First-principles data

Compound; Space group; Case; Functional; Remark; Highest optical phonon frequency at Γ [1/cm]
La₂Rh₃Ge; R3̄m, No. 166; -1.5% (0001) biaxial strain; HSE06; without LO-TO splitting; 258